Computed values

| Crystal | Space group | System | Theory | Remark | Highest zone-center phonon frequency [cm-1] |
|---|---|---|---|---|---|
| InGa<sub>3</sub>Al<sub>2</sub>Sb<sub>6</sub> | Pmm2 | - | PBEsol | without LO-TO splitting | 321 |
| Sc<sub>3</sub>Cu<sub>2</sub>Zn | P4/mmm | +1% strain along [110], no Poisson relaxation | HSE06 | without LO-TO splitting | 236 |